DFT results

[r2SCAN+rVV10] Tl3BaCl5 (thallium barium chloride) in P4/nmm: formation energy per atom = -1.80 eV atom⁻¹
[r2SCAN+rVV10] PbBi2CuO5 in P-4 (remark: the magnetic order is undecided): largest site-resolved magnetic moment = 0.60 Bohr magnetons, magnetization = 0.00 T, absolute value of the spin polarization at EF = 61 %, magnetic energy difference ΔE = E_other − EFM (lowest-energy other order) = -1.4 meV per magnetic atom